amorphous Ga-Zn-O with Ga:Zn = 1:5, Zn atom (bonded to 4 O; 3.03 Å from the defect) at interstitial H (charge +1; as a hydroxyl; nearest metals Zn at 2.5 Å, Zn at 2.5 Å, Zn at 2.6 Å, Zn at 2.8 Å and Zn at 2.9 Å) | DFT (r2SCAN) (remark: such values missed their lab check; a learned potential made the glass; includes a lasting rearrangement of the glass) | quadrupole coupling C_Q of ⁶⁷Zn 27.2 MHz | field-gradient asymmetry η 0.37
amorphous In-Zn-O with In:Zn = 1:5, Zn atom (bonded to 3 O and 1 H; to 5 O without the defect; 1.76 Å from the defect) at an O vacancy holding one H (charge -1; as H on metal; the missing O was bonded to 1 In and 3 Zn; nearest metals Zn at 1.8 Å, Zn at 2.0 Å, Zn at 2.2 Å, In at 2.7 Å and Zn at 3.0 Å) | HSE06 on r2SCAN geometries (remark: such values missed their lab check; a learned potential made the glass; it may ionize in a larger cell; metals trap two of the electrons, and in HSE06 such forms are almost never as stable as charge +1; includes a lasting rearrangement of the glass) | quadrupole coupling C_Q of ⁶⁷Zn -28.5 MHz
amorphous Ga-Zn-O with Ga:Zn = 1:2, Zn atom (bonded to 4 O; 2.37 Å from the defect) at an O vacancy holding two H (charge +2; as one H on metal and a hydroxyl; the missing O was bonded to 2 Ga and 1 Zn; nearest metals Ga at 1.9 Å, Ga at 1.9 Å, Ga at 2.9 Å, Zn at 3.0 Å and Zn at 3.3 Å) | DFT (r2SCAN) (remark: such values missed their lab check; a learned potential made the glass) | quadrupole coupling C_Q of ⁶⁷Zn -15.8 MHz | field-gradient asymmetry η 0.58
amorphous Ga-Zn oxide (Ga:Zn = 1:1), Zn atom (bonded to 4 O at 1.85 to 2.14 Å), defect-free, quenched sample 7 | DFT (r2SCAN) (remark: such values missed their lab check; a learned potential made the glass) | quadrupole coupling C_Q of ⁶⁷Zn 37.4 MHz | field-gradient asymmetry η 0.51